- BaMg(CO3)2 (space group R-3m), temperature: 1620: PET-MAD corrected by r2SCAN difference between the largest and the smallest expansion along the cell's axes, from 300 K to 1620 K, in dynamics under a potential corrected by DFT 37.8 10⁻⁶/K